Computed values

Calculations on thin melt-quenched Ru cap on face-centered cubic Ir(100) (layer of 27 atoms per nm², mean of 2 samples, 118 Å² surface cell) with r2SCAN meta-GGA (remark: a learned potential made the layer) yield an average interfacial Ir-Ru bond length (added atoms to substrate) of 2.73 Å.

Calculations on single Ru atom adsorbed on the fcc Ir(111) surface in each periodic cell (102 Å² surface cell) with r2SCAN meta-GGA yield an average interfacial Ir-Ru bond length (added atoms to substrate) of 2.39 Å.